DFT results

Sulfur at the oxygen position (SO) in quartz (silica) (P3₂21, #154) (charge +2, atom: Si with 3 O at 1.58 to 1.59 Å and 1 S at 2.35 Å, 1.8 Å from the defect) was studied in PBEsol ΔSCF on r2SCAN geometries (remark: such values missed their lab check; metastable, as the same atoms form a lower defect; the frozen core may make Si's shifts 10 to 20% too large), where its E_B(Si 2p) − E_B(Si 2p, perfect crystal) equals 2.03 eV.

Within HISS + transition-state theory with r2SCAN prefactors, (2H)_O in low-density a-InGaZnO₄ (density 5.53 g/cm³) (avg. over sites) (remark: a learned potential made the glass; not checked against measurements) is found to have a base-10 logarithm of the transition-state-theory rate (per second) of the lowest-barrier H hop between metal neighbors, q = 0, 100 °C of 1.3, a base-10 logarithm of the transition-state-theory rate (per second) of the lowest-barrier H hop between metal neighbors, q = 0, 250 °C of 4.6 and a base-10 logarithm of the transition-state-theory rate (per second) of the lowest-barrier H hop between metal neighbors, q = 0, 400 °C of 6.5.